Calculated properties

antiperovskite Mn3SnN by DFT (r2SCAN) → formation energy per atom -0.33 eV/atom
Ta3Mo (space group Fm-3m) by DFT (r2SCAN) → formation energy per atom -0.07 eV/atom